Calculations on gaseous Pt(MeCp)Me2(NH2)⁻ (doublet, rearranged, anion of: amidodimethyl(methylcyclopentadienyl)platinum) with ωB97X-D3(BJ) yield a ZPE correction of 5.660 eV.